Computed values

r2SCAN predicts that Be2AcLuSi2 [P6_3/mmc] has a formation energy of -0.6 eV per atom.
r2SCAN gives double perovskite RuYbBa2O6 a formation energy of -2.7 eV per atom.
r²SCAN+U gives Co2Rb3O5 [Pm] a formation energy of -1.4 eV per atom.
r2SCAN predicts that NiCs2As2 [Cmcm] has a formation energy of -0.5 eV per atom.
r2SCAN gives Be4Mn2As2Te3 [I-4m2] a formation energy of -0.4 eV per atom.
r2SCAN gives ordered Hf0.8Zr0.2O2 [R-3m] a formation energy of -3.7 eV per atom.
r2SCAN predicts that Co3La3CaC3 [Pmmm] has a formation energy of -0.1 eV per atom.
r²SCAN+rVV10 predicts that Au3Pd7La2 [R3m] (spin-restricted) has a formation energy of -0.6 eV per atom.